Calculated properties

fluorinated monoclinic ZrO2(-111), with 18.0 F per nm², reaction ZrCl* + F* + HCl(g) → ZrCl2* + HF(g) at a top Zr atom (originally bonded to 6 F; already out on the surface, 6.4 Å from its lattice site), in a rebuilt form of the surface, 1.33 nm² cell
functional: rev-vdW-DF2//r²SCAN+rVV10
remark: not checked against measurements; the surface has many rebuilt forms, and lower ones may exist; the surface is metastable, as it has a lower form
reaction energy of the ligand uptake step: 0.27 eV

Ruddlesden-Popper-type Sr₅Ti₄O₁₃ with tin substituting for 1 of the titanium atoms in 2 formula units, stress-free, space group C2, the ideal Ruddlesden-Popper cell's axes a ≤ b
functional: r²SCAN+rVV10
remark: not checked against measurements; functionals disagree on whether it's polar; includes local shifts around the defects
average Ti polar off-centering along a: 0.000 angstrom
average polar shift of Ti in the b direction: 0.000 angstrom
avg. Ti polar shift ∥ c: 0.002 angstrom
ionic polarization P_ion (nominal charges): 0.5 μC cm⁻²

glassy In₂O₃, In atom (bonded to 5 O and 1 H; to 6 O without the defect; 2.17 Å from the defect) at an O vacancy holding two H (charge 0; as two H on metals; the missing O was bonded to 4 In; nearest metals In at 2.0 Å, In at 2.2 Å, In at 2.3 Å, In at 2.4 Å and In at 3.3 Å)
functional: LAK on r²SCAN geometries
remark: such values missed their lab check, which had only other elements; a learned potential made the glass
¹¹⁵In quadrupole coupling C_Q (eQV_zz/h): 188 MHz

cubic copper (Fm3̄m, #225), randomly distributed Zn_Cu substitutional defects, mean over directions with stationary atoms, 5.8 defects for every 100 sites of the host lattice
functional: PBEsol + Kubo-Greenwood
ρ0: 1.2 micro-ohm cm
residual resistivity per unit defect concentration: 0.21 μΩ cm per % of sites

reaction of WCl₅(g) with 5 Zn(C₂H₅)₂(g) to give W(s), 5 Zn(C₂H₅)Cl(g), 5 C₂H₄(g) and 5/2 H₂(g)
functional: optB88-vdW//rev-vdW-DF2
remark: this method missed its lab check, putting depositions too far uphill
electronic contribution to the reaction energy: 0.08 eV
reaction free energy ΔG(T = 200 °C, pi = 1 bar for each gas): -4.82 eV
reaction free energy ΔG(T = 300 °C, pi = 1 bar for each gas): -5.69 eV
reaction free energy ΔG(T = 400 °C, pi = 1 bar for each gas): -6.56 eV

an Al vacancy near the interface of pseudomorphic Al0.5Ga0.5N on GaN(0001), 3.5 Å into the Al0.5Ga0.5N from interface 2, the N face, (000-1), of GaN against Al0.5Ga0.5N, at a site bonded to 4 N
functional: DFT (r2SCAN)
remark: one site in one model; the defect moves or rebonds away from this site; a broken-symmetry spin state; the same calculation in HSE06 missed its lab check
effective correlation energy U (negative for negative-U behavior), charge state +1: 0.24 eV

monoclinic zirconium oxide (P2₁/c, #14), substitutional vanadium impurity at the zirconium site, charge -1, spin 1, about C1 symmetry, nucleus: Zr with 7 O at 2.08 to 2.27 Å, 3.42 Å from the atom with the most spin
functional: DD-PBE0 on HSE06 geometries
remark: not checked against measurements
CQ(⁹¹Zr): -17.8 MHz

free-standing Hf₀.₅Zr₀.₅O₂ slab (parent phase: monoclinic P21/c, orientation: (001), cation layers: 6), Hf and Zr on alternating planes, 2×1 lateral cell, bare faces, 2 Lu_Hf + 1 V_O in each 53 Å² cell, dopants in the outermost cation plane of the face that had the lower vacuum level prior to doping
functional: r²SCAN on r²SCAN+rVV10 geometries
remark: the same calculation in r2SCAN+rVV10 missed its lab check
Lu dopant segregation energy referenced to the mid-film position, negative for favorable segregation: -0.543 eV per Lu

the second transition state in the aqueous cleavage of the Si-O bond of Si(OSiH3)F2-OSiH3 (a cluster model of SiO2) by F⁻, 2 further explicit waters, etchant at 1 mol/L, associative path; at this point: Si-O forms
functional: B3LYP-D4/C-PCM
silicon–oxygen separation along the bond to the leaving group: 1.711 angstrom
imaginary-mode frequency νi (magnitude): 70 cm^-1
length of the forming Si–O bond: 2.710 angstrom
angle of the bond being formed to the leaving-group bond: 77 °

gaseous PdOBr, name: bromooxopalladium
functional: binary-encounter-Bethe (BEB) theory on G0W0 levels//ωB97X-D3(BJ)
remark: not checked against measurements
electron collisional ionisation rate coefficient in a Maxwellian plasma with kT_e = 2 eV: 3.3e-16 m³/s
electron collisional ionisation rate coefficient in a Maxwellian plasma with kT_e = 3 eV: 2.7e-15 m³/s
electron collisional ionisation rate coefficient in a Maxwellian plasma with kT_e = 5 eV: 1.7e-14 m³/s
electron collisional ionisation rate coefficient in a Maxwellian plasma with kT_e = 10 eV: 8.3e-14 m³/s

aqueous conversion of [Y(C2O4)2(H2O)4]⁻ (dodecahedral, singlet, ligand bound by 4 carboxyl O) to [Y(C2O4)2(H2O)5]⁻ (capped square antiprismatic, singlet, ligand bound by 4 carboxyl O), balanced by liquid water; ligand, in any protonation state: oxalate
functional: ωB97M-V/SMD//B3LYP-D4 with no outer waters
remark: not checked against measurements
standard Gibbs free energy change at 25 °C: 19.3 kJ mol⁻¹

C (Fd-3m), W on C's site, charge +1, spin 1/2, about D2d symmetry, nucleus: W with 12 C at 1.86 to 2.60 Å, part of the defect and with the most spin
functional: PBEsol on HSE06 geometries
local spin population from Voronoi analysis: 0.647 electrons

wurtzite gallium(III) nitride (P6₃mc, #186), complex of a substitutional fluorine impurity at the nitrogen site and a substitutional aluminum impurity at the gallium site, net charge +1, electron spin 1/2, roughly Cs local symmetry
functional: r²SCAN on HSE06 geometries
remark: this charge is never the stable one
total spin-up minus spin-down population of the Al atoms: 0.00 electrons
total spin-up minus spin-down population of the F atoms: 0.13 electrons
total spin-up minus spin-down population of the Ga atoms: 0.50 electrons
total spin-up minus spin-down population of the N atoms: 0.37 electrons

Si(100)-(2×1)-H phase with all dimers doubly occupied as H–Si–Si–H, band of the symmetric B-H stretch of BH2 bonded to B (one mode per cell) at the reacting site after the step Si-H* + B2H6 → Si-B2H5* + H2, cell area 1.2 nm²
functional: r²SCAN+rVV10
remark: not checked against measurements; the product may have lower forms
absolute IR intensity A per cell (E-field perpendicular to the surface): 0.6 km/mol

wurtzite aluminum nitride (P6₃mc, #186), complex of a substitutional sulfur impurity at the nitrogen site and a substitutional hafnium impurity at the aluminum site, charge 0, spin 1, about C3v symmetry, nucleus: S with 3 Al at 2.19 Å and 1 Hf at 2.40 Å, part of the defect, 2.4 Å from the atom with the most spin
functional: r²SCAN on HSE06 geometries
³³S nuclear quadrupole coupling constant: 2.35 MHz
local spin population from Voronoi analysis: 0.181 electrons

bare Ta(110) surface, Xe atom (no bond to the surface) of reacted XeF2 (split into Xe (with no bond to the surface) and 2 × F (on Ta)), surface coverage 0.81 nm⁻²
functional: r²SCAN ΔSCF on r²SCAN+rVV10 geometries
remark: not checked against measurements; other products may be lower
XPS chemical shift of Xe 3d5/2 vs. Xe bonded to 2 F in XeF₂(g) (adsorbate-free surface work function added): -4.38 eV
initial-state Xe 3d5/2 binding energy shift (vs. Xe bound to 2 F in gaseous XeF₂, work function of the adsorbate-free surface added): -2.28 eV
final-state (FS) term of the Xe 3d5/2 CLS (ref. Xe bound to 2 F in XeF₂ gas, adsorbate-free surface WF added): -2.10 eV

zinc-blende gallium(III) arsenide (F4̄3m, #216), complex of a vacancy on the arsenic sublattice and a substitutional zinc impurity at the gallium site, lowest formation energy configuration for each q
functional: hybrid DFT (HSE06)
charge-state transition level (2+/0) referenced to the VBM: 0.34 eV
∂(ε(+2/0) − E_VBM)/∂P: -96 meV/GPa
pressure derivative of the (+2/0) level depth below the conduction-band minimum: 213 meV/GPa

zircon-type ZrSiO₄, oxygen divacancy, charge -3, spin 1/2, about C1 symmetry, nucleus: Si with 4 O at 1.59 to 1.64 Å, 3.21 Å from the atom with the most spin
functional: hybrid DFT (HSE06)
local spin population from Voronoi analysis: 0.006 electrons
atomic s spin population ρs (PAW sphere): 0.002 electrons
p contribution to the site's PAW-sphere spin magnetisation: 0.003 electrons
d-projected spin magnetization within the atom's PAW sphere: 0.001 electrons

phosphorus-doped oxide (PSG) with 1 P per 8 Si (Si₃₂P₄O₇₄ cell), reaction P=O + H2 → P(H)-OH of one molecule with one P=O bond, at one 1.45 Å bond picked as typical, with the attacked P bonded to O at 1.45, O at 1.57, O at 1.57 and O at 1.58 Å, and the double bond's O to 1 P, with the molecule beside it, before it reacts
functional: r²SCAN+rVV10
remark: the glass is a bond-switching model
atoms-in-molecules (AIM) charge on the P undergoing attack: 3.76 e
Bader charge on the O atom of the double bond: -1.47 e
Bader effective charge of the attacking H atom from the molecule: 0.00 e
Bader charge on the transferred H atom: 0.00 e

alpha-aluminium oxide (R3̄c, #167), complex of a vacancy on the aluminum sublattice and a substitutional hafnium impurity at the aluminum site, charge +1, spin 3/2, about C1 symmetry, nucleus: O with 4 Al at 1.85 to 2.09 Å, 2.31 Å from the atom with the most spin
functional: PBEsol on HSE06 geometries
remark: the ground state is unsure
isotropic ¹⁷O hyperfine constant A_iso: -7.77 MHz
electron–nuclear dipolar coupling constant T for ¹⁷O (A∥ = A_iso + 2T): -8.54 MHz
electric quadrupole interaction constant eQV_zz/h of O-17: 3.39 MHz
local spin population from Voronoi analysis: 0.157 electrons

amorphous-state HfOF₂, reaction Hf* + 4 F* + TMEDA(g) → Hf vacancy + HfF4(TMEDA)(g) (TMEDA = tetramethylethylenediamine) at a top Hf atom (originally bonded to 6 F), 1.39 nm² surface cell
functional: rev-vdW-DF2//r²SCAN+rVV10
remark: not checked against measurements; one site of one small amorphous model
ΔE_rxn per atom removed (overall reaction): 0.41 eV

the reaction Al(CH2CHCH2)Cl2* → Al(CH2CHCH2)Cl* + Cl* on Al-terminated Ni2Al3(10-11)
functional: harmonic transition-state theory on RPBE//rev-vdW-DF2
log₁₀ of the forward rate constant kf (s⁻¹) at 200 °C: 11.8
log₁₀ of the forward rate constant kf (s⁻¹) at 300 °C: 12.0
log₁₀ of the forward rate constant kf (s⁻¹) at 400 °C: 12.1
base-10 logarithm of the per-site reverse rate constant in s⁻¹ at 300 °C and unit coverages: 7.4
base-10 logarithm of the reactive sticking coefficient at 300 °C: 0.0

interstitial hydrogen in amorphous indium gallium zinc oxide (In:Ga:Zn = 3:1:1), 168-atom cell, configuration 6
functional: HSE06 (relaxed in HSE06) + transition-state theory with r²SCAN prefactors
remark: a learned potential made the glass; the activation energy is too high, to judge by measurements
log D (base 10, D in cm²/s) for the +1 charge state at 100 °C: -20.1
log D (base 10, D in cm²/s) for the +1 charge state at 200 °C: -16.3
log D (base 10, D in cm²/s) for the +1 charge state at 300 °C: -13.8
log D (base 10, D in cm²/s) for the +1 charge state at 400 °C: -12.0

rutile stannic oxide (P4₂/mnm, #136), substitutional chromium impurity at the tin site, charge +1, spin 1/2, about D2h symmetry, nucleus: Sn with 6 O at 2.04 to 2.12 Å, 3.17 Å from the atom with the most spin, mean of 2 alike
functional: r²SCAN on HSE06 geometries
remark: the ground state is unsure; the isotropic part lacks core polarization
a_iso(¹¹⁹Sn): -532 MHz
anisotropic ¹¹⁹Sn hyperfine coupling constant b (A∥ = a + 2b): -11.4 MHz